Calculated properties

formula & symmetry & case & theory & remark & result \\
\hline
Rh2O3(III)-type In2O3 & - & +3% biaxial strain in the (001) plane, other dimensions held & PET-MAD-S 1.6 (machine-learned potential) & - & strain energy 24.98 meV per atom; avg. in-plane stress (+ = tension) 9.854 GPa \\
Cd3Hg2Te5 & No. 160 & +2% biaxial strain in the (100) plane & PBE & - & strain energy 4.628 meV per atom; avg. in-plane stress (+ = tension) 1.120 GPa \\
As4Ga3In & No. 38 & +1.5% biaxial strain in the (001) plane & PBEsol & - & strain energy 3.013 meV per atom; avg. in-plane stress (+ = tension) 1.359 GPa \\
CdI2-type MgI2 & P-3m1 & +3.38% shear strain between [1-100] and [11-20] & PBE+D3(BJ) & - & strain energy 2.133 meV per atom; shear stress τ 0.605 GPa \\
Li7O6Sb & No. 146 & +2.4% shear strain between [1-100] and [11-20] & PET-OMAD-S+D3(BJ) (machine-learned potential) & - & strain energy 0.906 meV per atom; shear stress τ 1.310 GPa \\
full-Heusler Fe2MnSi & - & +2% uniaxial strain along [111] & PET-OMat-S (machine-learned potential) & - & strain energy 5.126 meV per atom; σ (uniaxial, tension positive) 7.505 GPa \\
GaAl2As3 & Imm2 & +3% biaxial strain in the (001) plane & GFN1-xTB (tight binding) & - & strain energy 9.124 meV per atom; avg. in-plane stress (+ = tension) 2.074 GPa \\
Zr3Co8Al & R3m & -3.6% uniaxial strain along [0001] & EAM (force field) & - & strain energy 11.32 meV per atom; σ (uniaxial, tension positive) -7.396 GPa \\
Al3GaN4 & No. 166 & -1.5% biaxial strain in the (11-20) plane & MACE-MPA-0 (machine-learned potential) & - & strain energy 7.115 meV per atom; avg. in-plane stress (+ = tension) -9.014 GPa \\
rutile-type O2Si & - & -1.2% uniaxial strain along [110] & MACE-MPA-0 (machine-learned potential) & - & strain energy 1.956 meV per atom; σ (uniaxial, tension positive) -6.508 GPa \\
CGe3Sn4 & No. 215 & -1.2% uniaxial strain along [111] & GFN1-xTB (tight binding) & doubtful: the cells may differ in a second way, such as a distortion that only some of them made, so their differences needn't come from the stated change & strain energy -24.35 meV per atom; σ (uniaxial, tension positive) -0.049 GPa \\
Ba2NbO6Y & No. 225 & -1% biaxial strain in the (111) plane & PBEsol & - & strain energy 2.536 meV per atom; avg. in-plane stress (+ = tension) -2.527 GPa \\